Computed values

## RbCuO2 in Cmcm, No. 63
a learned potential, Reuss's bound at 300 K, on a structure that the potential relaxed and DFT didn't results
Reuss bulk modulus at room temperature from a machine-learning interatomic potential: 27.5 GPa

## La2MgNiO6 in R-3
a learned potential, Reuss's bound at 300 K, on a structure that the potential relaxed and DFT didn't results
Reuss bulk modulus at room temperature from a machine-learning interatomic potential: 162.1 GPa

## LiNbO3-type magnesium metastannate
a learned potential, Reuss's bound at 300 K, on a structure that the potential relaxed and DFT didn't results
Reuss bulk modulus at room temperature from a machine-learning interatomic potential: 178.6 GPa

## monoclinic potassium hexabromotellurate in P2_1/c, No. 14
a learned potential, Reuss's bound at 300 K, on a structure that the potential relaxed and DFT didn't results
Reuss bulk modulus at room temperature from a machine-learning interatomic potential: 10.8 GPa

## TlY(BO3)2 in R-3, No. 148
a learned potential, Reuss's bound at 300 K, on a structure that the potential relaxed and DFT didn't results
Reuss bulk modulus at room temperature from a machine-learning interatomic potential: 148.3 GPa

## ZnAlPS in R3m
a learned potential, Reuss's bound at 300 K, on a structure that the potential relaxed and DFT didn't results
Reuss bulk modulus at room temperature from a machine-learning interatomic potential: 83.7 GPa

## spinel zinc indate in Fd-3m, No. 227
a learned potential, Reuss's bound at 300 K, on a structure that the potential relaxed and DFT didn't results
Reuss bulk modulus at room temperature from a machine-learning interatomic potential: 159.3 GPa

## Ba2MnTe3 in Pnma, No. 62
a learned potential, Reuss's bound at 300 K, on a structure that the potential relaxed and DFT didn't results
Reuss bulk modulus at room temperature from a machine-learning interatomic potential: 32.3 GPa